When gaseous PH2I (name: iodophosphine) is calculated with ωB97X-D3(BJ), the distance from central P to ligand H is 1.414 Å, the P–I separation is 2.425 Å, the angle between two P–H bonds is 93 ° and the H–P–I valence angle is 96 °.

We ran transition-state theory on optB88-vdW//r²SCAN+rVV10 on the reaction iPrOH → OiPr* + H* (by O-H scission, with the H going to the surface's N; iPrOH = isopropanol) on bare TiN(100) (1.16 nm² cell, gas at 10 Pa) (remark: r2SCAN+rVV10 missed its lab check on sticking probabilities; its electronic state is in doubt; the product can fall back, so it assumes a further step that takes 1 s) and found that its log10 of the site-normalized net reaction rate in s⁻¹ at 150 °C, with competing channels neglected is -3.1, its log10 of the site-normalized net reaction rate in s⁻¹ at 250 °C, with competing channels neglected is -5.0, its log10 of the site-normalized net reaction rate in s⁻¹ at 350 °C, with competing channels neglected is -6.2 and its log10 of the site-normalized net reaction rate in s⁻¹ at 450 °C, with competing channels neglected is -7.0.

When the step along [1-11] on the (110) surface of molybdenum disilicide (MoSi2) (C11b structure, unreconstructed, one layer high, from the vicinal (4 3 -1) surface with terraces 13.7 Å wide, lowest-energy edge termination in PBEsol at midway chemical potentials, whose least coordinated atom is Si with 5 neighbours, stoichiometric, for the Si atom with 5 neighbours within 3.13 Å) is calculated with DFT-PBEsol, the z − z_bulk (z along the outward normal of the vicinal surface) is -0.07 Å and the average relative bond-length change Δd/d_bulk is -2.9 %.

We ran transition-state theory on ωB97M(2)//PBE0-D3(BJ) on the gas-phase reaction SnH3(SMe) → SnH2 + MeSH (remark: not checked against measurements) and found that its log10(k∞/s⁻¹) at 200 °C is -7.2, its log10(k∞/s⁻¹) at 300 °C is -3.6 and its log10(k∞/s⁻¹) at 400 °C is -1.0.

We ran harmonic transition-state theory on r²SCAN+rVV10//rev-vdW-DF2 on the reaction cyclo[CH(O)CH2CHCHCHCH2CH2CH]* → cyclo[CH2CH2CHCHCH2CHCHCH]* + O* on Cu(111) (remark: the same calculation in rev-vdW-DF2 missed its lab check on barriers) and found that its log10 k_fwd (s⁻¹) at 200 °C is 4.0, its log10 k_fwd (s⁻¹) at 300 °C is 5.6, its log10 k_fwd (s⁻¹) at 400 °C is 6.8 and its log10 of the reverse rate constant in s⁻¹ at 300 °C, per site at unit coverages is 3.7.

When a strontium dopant on a silicon site (Sr_Si) in 3C-silicon carbide is calculated with hybrid DFT (HSE06), the minimum Sr–C interatomic distance in charge state -1 is 2.27 Å, the Sr displacement from the ideal lattice site, charge state -1 is 0.22 Å, the minimum Sr–C interatomic distance in charge state -2 is 2.30 Å and the Sr displacement from the ideal lattice site, charge state -2 is 0.02 Å.

When Mg/Mo co-substituted AlN in the layered hexagonal phase, kept flat, with cation-site fractions of 12.5% and 4.17%, respectively (fully relaxed, single Al40Mg6Mo2N48 SQS) is calculated with DFT (r2SCAN) (remark: not checked against measurements), the energy relative to the wurtzite phase is 139.2 meV per formula unit.

When the band of the Ge-H stretch of GeH bonded to three Ge (one mode per cell) at the reacting site before the step Ge-H* + SiMe3(NMe2) → Ge-NMe2* + SiHMe3 on hydrogen-terminated germanium (100)-(2×1) with one hydrogen atom at each end of every dimer (simulation cell of 1.3 nm²) is calculated with DFT-PBEsol (remark: not checked against measurements), the IR intensity per cell with the field normal to the surface is 22 km/mol.